{"formula": "bimolecular gas-phase exchange SiH2Cl2 + SiH2I2 → SiHCl2I + SiH3I", "xc": "ωB97X-D3(BJ)", "d(Si-H) for the reacting bond of reactant 1 [angstrom]": 1.47, "MBO(Si–H) for the reacting bond in the first reactant": 0.94, "q_Hirshfeld(Si) in the first reactant [e]": 0.35, "d(Si–I) of the reacting bond in the second reactant [angstrom]": 2.41, "Mayer bond order in reactant 2 of the Si–I bond involved in the reaction": 1.18, "charge on the silicon centre in the second reactant by Hirshfeld partitioning [e]": 0.24}
{"formula": "elementary step CH3C(CH2)CH3* + * → CH3C(CH2)CH2* + H* on Ru(10-11)", "xc": "r²SCAN+rVV10//rev-vdW-DF2", "remark": "the same calculation in rev-vdW-DF2 missed its lab check", "barrier height from the adsorbed reactant to the transition state [eV]": 0.19, "apparent activation barrier, referenced to the gas-phase reactant [eV]": -1.69}
{"formula": "near-interface dangling-bond defect on a Si atom bonded to three O atoms, in SiO2 on (001) silicon (model 3)", "case": "3.6 Å into the amorphous SiO2 from interface 2, total charge 0, reaction: Si-H + HF → Si-F + H2", "xc": "DFT-HSE06", "remark": "one path at one site in one model; more than one step, with one saddle converged; not checked against measurements", "TS energy vs. isolated neutral passivated site + HF(g) [eV]": 1.42}
{"formula": "non-crystalline Ta2O5 with 4.7 surface OH groups per square nanometer", "case": "reaction O-H* + Ru(EtCp)2 → O-Ru(EtCp)* + EtCpH (Ru(EtCp)2 = bis(ethylcyclopentadienyl)ruthenium) at a full inhibitor layer of bis(dimethylamino)dimethylsilane (bound by SiMe2(NMe2)2 + H* → SiC4H12N* + C2H7N; 3.1 per nm²), less one molecule per cell,, A = 1.27 nm² per cell", "xc": "optB88-vdW//r²SCAN+rVV10", "remark": "not checked against measurements; one patch of a glass that a learned potential made; the slab has a lower form", "reaction energy from the separated reactants to the adsorbed products [eV]": 0.36, "reaction energy from the separated reactants to the separated products [eV]": 1.84}
{"formula": "Cl-doped amorphous In-Ga-O (one Cl_O, In:Ga = 2:1)", "case": "threefold O site in the pristine host with Ga at 1.85 Å and In at 2.07 and 2.11 Å, EF = EC, ½Cl2 and ½O2 as references", "xc": "HISS", "remark": "a learned potential made the glass; not checked against measurements; one site in one model; may include the glass's own relaxation", "charged-state formation energy (q = +1) [eV]": 2.29, "charged-state formation energy (q = -1) [eV]": 4.78}
{"formula": "H2O adsorbed on GaAs(100)-(2×2), ending in As dimers with one H each", "case": "coverage 0.78 per nm², intact", "xc": "HSE06-D3//r²SCAN+rVV10", "remark": "not checked against measurements", "adsorption energy E_ads (negative = exothermic) [eV]": -0.33}
{"formula": "gallium mononitride (GaN)", "case": "complex formed by a P substitutional on N and a missing N atom (P_N–v_N), ground-state configuration in each charge state", "xc": "DFT-HSE06", "remark": "not checked against measurements", "(-1/0) acceptor level above the valence band [eV]": 2.88, "pressure coefficient of the (0/-1) charge transition level with respect to the valence band edge [meV/GPa]": 4, "pressure coefficient of EC − ε(0/-1) [meV/GPa]": 34}
{"formula": "TiN(111), with a full layer of O in the places of the next N, after adsorbing 9.7 F per nm²", "case": "surface area of 0.93 nm² per cell", "xc": "RPBE//r²SCAN+rVV10", "remark": "a rebuilt layer, which a real surface needn't reach", "work function [eV]": 6.25, "ΔΦ relative to the unmodified surface [eV]": 0.88}